Calculated properties

DD-r²SCANH run on GaAl3P3Sb in No. 25 finished: computed bandgap = 1.56 eV